DFT results

[r²SCAN] Fe2Al3Si3 (space group P21/c): number of electrons in occupied 3d states per Fe atom = 7.2, mean energy of the filled iron 3d states measured from the Fermi level = -2.04 eV, number of electrons in occupied 3p states per Al atom = 2.1, mean energy of the filled aluminum 3p states measured from the Fermi level = -5.04 eV, number of electrons in occupied 3p states per Si atom = 2.8, mean energy of the filled silicon 3p states measured from the Fermi level = -4.62 eV
[r2SCAN shifted to the HSE06 gap + spin-orbit coupling] RaPb2Br6 (space group P-31m): index of refraction at 589 nm for light polarized perpendicular to the c-axis = 2.11, n_c(589 nm) = 2.09
[r2SCAN+rVV10 shifted to the HSE06 gap] C10H8Br2HgN2S2 (space group C2/c): static index of refraction (electronic only) = 1.88, high-frequency dielectric constant ε_∞ = 3.54, RI at 589 nm = 1.94, long-wavelength birefringence = 0.215, Δn(589 nm) = 0.235, reciprocal dispersive power = 20
[r²SCAN] Sc6PS3 (space group P2_1/m): volume = 19 Å³/atom
[r2SCAN+rVV10] La5InS4 (space group I4/m): enthalpy of formation = -2.0 eV per atom
[r2SCAN+rVV10] SrCe2PuAs4 (space group P2/m): nearest-neighbour Ce–As distance = 2.92 angstrom, nearest-neighbour Pu–As distance = 3.00 angstrom, nearest-neighbour Sr–As distance = 3.12 angstrom
[r2SCAN+U] CuNiF6 (space group R-3): spin splitting between the valence band edges = 0.12 eV, opposite-spin conduction band edge above the CBM = 0.33 eV
[HSE06] K2Pb(OH)6 (potassium hexahydroxoplumbate(IV)) (space group R-3): calculated E_gap = 3.8 eV
[r²SCAN] Ti2Mn4Zn3C3 (space group C2/c): mean Ti Bader volume = 10.1 Å^3, mean Mn Bader volume = 10.6 Å^3, mean Zn Bader volume = 16.6 Å^3, mean C Bader volume = 10.7 Å^3
[r²SCAN] VCrFeAl (space group F-43m): μ_0M_s = 0.47 T, Fermi-level spin polarization = -98 %
[r²SCAN] SrAgAl (space group Pnma): EFG tensor eigenvalue V_zz for Al = -1.49 ×10²¹ V/m², Al quadrupolar asymmetry parameter η_Q = 0.03, modulus of the aluminum nuclear quadrupole coupling e²Qq/h = 5.29 MHz, highest-frequency Al NQR line = 1.59 MHz
[r2SCAN+rVV10] Cs3PaSn2S6 (space group C2/m): hole band mass in a direction inclined at 2° to [100] = 0.58 mₑ, hole mass along the b-axis = 0.65 mₑ, hole effective mass m_h* at 2° from the (001) normal = 28 mₑ
[r²SCAN] LaNiAs (space group P6_3/mmc): La 5d projected DOS at the Fermi level (states/eV per La atom) = 0.43, La 4f projected DOS at the Fermi level (states/eV per La atom) = 0.041, Ni 3d projected DOS at the Fermi level (states/eV per Ni atom) = 0.23, As 4s projected DOS at the Fermi level (states/eV per As atom) = 0.003, As 4p projected DOS at the Fermi level (states/eV per As atom) = 0.13
[r2SCAN+U] Ce7IrBr12 (space group R-3): ρλ along the worst axis = 240 ×10⁻¹⁶ Ω m², spin polarization of the current = -88 %
[r2SCAN+rVV10] NaHg2InS4 (space group I-42m): m_h (∥ ab) = 0.93 mₑ, effective mass of holes in the c direction = 0.61 mₑ
[r²SCAN] La2PtP2 (space group P6_3/mmc): mean La Bader volume = 21.6 Å^3, mean Pt Bader volume = 22.9 Å^3, mean P Bader volume = 26.6 Å^3